DFT results

When Hg incorporated on the Al sublattice in orthorhombic Al2BiSbO8 (Cmmm, No. 65) (sublattice concentration 1/4) is calculated with r2SCANh, the calculated largest energy gap near the Fermi level is 1.185 eV and the calculated energy separation between the highest filled and lowest empty states is 0.000 eV.
We ran r2SCAN+rVV10 on GaN (P-6m2) and found that its lattice parameter a is 3.204 angstrom, its calculated density is 5.294 g/cm^3, its mean NN distance is 1.850 angstrom and its average nearest-neighbor distance around Ga (CN = 3) is 1.850 angstrom. In the lab, GaN (P63mc) shows a density of 6.1 g/cm³ (298 K).
We ran HISS on the (010) face of orthorhombic Ta4Pd (Fmmm, No. 69) (film thickness 9.0 Å) and found that its E_vac − EF is 4.7 eV.
When a two-dimensional structure of TaW2SnS8 is calculated with HSE06 hybrid DFT, the E_vac − EF is 6.1 eV.
When the (110) face of orthorhombic NaCNS (Pnma, No. 62) (film thickness 9.6 Å) is calculated with r2SCAN meta-GGA, the electron affinity is 1.6 eV.
We ran HSE06 hybrid DFT on monoclinic CsRb2Au3SbAs (Cm, No. 8) and found that its median optical excitation energy is 3.645 eV.
When the (110) surface of Sn3Te (P4/mmm) (9.2 Å film) is calculated with HSE06 hybrid DFT (remark: doubtful: it includes the strain energy of another functional's geometry), the surface energy σ is 0.3 J/m².
We ran r2SCAN meta-GGA on tetragonal BaLa3Ag4 (P4/mmm, No. 123) and found that its mean density of states in a window of roughly ±0.4 eV centred on EF is 0.889 states/eV per atom.
We ran DFT-LDA on a neutral Ge-on-Ti antisite (next to 4 Ge and 1 Si) in tetragonal Ti2V2GeSi (P4mm, No. 99) (supercell of 24 atoms) and found that its mean density of states in a window of roughly ±0.4 eV centred on EF is 0.677 states/eV per atom.
We ran r2SCAN+SOC on hexagonal CaMg6Y (P-6m2, No. 187) and found that its mean density of states in a window of roughly ±0.4 eV centred on EF is 0.645 states/eV per atom.
When a substitutional Nb atom in alpha-Sn (Fd-3m, No. 227) (sublattice concentration 1/32) is calculated with r2SCAN meta-GGA, the mean density of states in a window of roughly ±0.4 eV centred on EF is 0.227 states/eV per atom.
We ran HSE06 hybrid DFT on Ge incorporated on the O sublattice in rutile VO2 (P42/mnm, No. 136) (sublattice concentration 1/16) and found that its mean density of states in a window of roughly ±0.4 eV centred on EF is 0.000 states/eV per atom, its net spin magnetization integrated over the cell is 12 Bohr magnetons and its largest on-site spin moment is 1.618 Bohr magnetons.
We ran HSE06 hybrid DFT on Ge substituting for Al (site 2 of 2) in Al2B3As3Sb2 (C2) (1 in 10) and found that its substitution energy E_sub is 1.7 eV.
When triclinic Sn2Ge5 (P1, No. 1) is calculated with DFT (PBEsol), the mean density of states in a window of roughly ±0.4 eV centred on EF is 0.077 states/eV per atom.
We ran PET-OMat-S (machine-learned potential) on orthorhombic Hf8In3GaC4 (Imm2, No. 44) and found that its E_f is -0.7 eV atom⁻¹.
When a neutral Zn vacancy in Nb2Zn3Ga (R-3m) (24-atom cell) is calculated with DFT (PBEsol), the mean density of states in a window of roughly ±0.4 eV centred on EF is 0.539 states/eV per atom.